Simulation summary

LAK on r2SCAN geometries run on InGaZnO4 quenched into the amorphous state at 270 K ps⁻¹, O atom (bonded to 1 Ga and 2 Zn; 2.50 Å from the defect) at interstitial H (charge +1; as a hydroxyl; nearest metals Zn at 2.6 Å, In at 2.6 Å, In at 2.7 Å, Ga at 3.4 Å and Ga at 3.4 Å) (remark: such values missed their lab check; a learned potential made the glass) finished: C_Q(¹⁷O) = 4.78 MHz